At the r2SCAN+D3(BJ) level, a 2D sheet of Ta2ReS5Se (space group Cm) (1 monolayer) shows a N(E) within ~0.2 eV of EF of 0.402 states/eV per atom.
At the LDA level, the (001) face of In-Bi compound In4Bi (space group C2/m) (thickness t = 5.5 Å) (remark: doubtful) shows a N(E) within ~0.2 eV of EF of 0.417 states/eV per atom.
At the HISS level, the (001) face of Hf-Co-Al compound HfCoAl2 (space group Cmcm) (thickness t = 13.2 Å) shows a N(E) within ~0.2 eV of EF of 0.194 states/eV per atom.
At the TM level, a film with its surfaces parallel to the (10-10) planes of Co-Pd compound CoPd (~9 Å slab cut parallel to {211} of the cubic parent structure, with Pt occupying the outermost Pd sites) shows a N(E) within ~0.2 eV of EF of 1.211 states/eV per atom, a spin polarization near the Fermi level of -52.76 % and a largest local magnetic moment (spin contribution) of 1.987 Bohr magnetons.
At the r2SCAN+rVV10 level, the (11-20) face of nickel tin antimonide Ni2SnSb (space group P-6m2) (thickness t = 3.9 Å) (remark: doubtful) shows a N(E) within ~0.2 eV of EF of 0.440 states/eV per atom.
At the optPBE-vdW level, niobium tetrafluoride (space group I4/mmm) (remark: doubtful: the average over energy may be far from the value at the Fermi level itself, and can even change the other way) shows a N(E) within ~0.2 eV of EF of 0.655 states/eV per atom.
According to HSE06, the (11-20) face of Ni-Ag-Cu compound NiAgCu2 (space group R-3m) (thickness t = 7.9 Å) has a N(E) within ~0.2 eV of EF of 0.277 states/eV per atom, a spin polarization near the Fermi level of -7.38 % and a largest local magnetic moment (spin contribution) of 1.023 Bohr magnetons.
According to r2SCAN+SOC, the (100) surface of Ba3Pd2Ga2 (space group Immm) (6.5 Å film) has a N(E) within ~0.2 eV of EF of 0.732 states/eV per atom.